DFT results

Q: What does DFT (PBEsol) give for TiRh₂Zn (#225)?
A: The electronic DOS in a window of about ±0.2 eV centered on the Fermi energy is 0.155 states/eV per atom, the ⟨v_F⟩ is 4.574 10⁵ m/s, the Drude plasma energy ħω_p averaged over directions is 2.442 eV and the direction-averaged ρλ is 43.79 10⁻¹⁶ Ω m².

Task: estimate the DFT-LDA result for KNaCdS₂ (#13).
Answer: formation energy -0.89 eV per atom

Q: What does DFT (PBEsol) give for wolframite-type scandium tantalate (#13) (-3% uniaxial strain parallel to [010])?
A: The atomic volume is 11.4 Å³ per atom.

Q: What does r2SCAN meta-GGA give for Sc₃CSn (#221)?
A: The maximum phonon frequency at Γ (simulation cell) is 531.2 cm^-1, the ν_VRH is 0.179, the longitudinal acoustic velocity (polycrystalline average) is 6.876 km/s, the polycrystalline transverse sound velocity is 4.298 km/s and the θ_D^el is 532.1 K.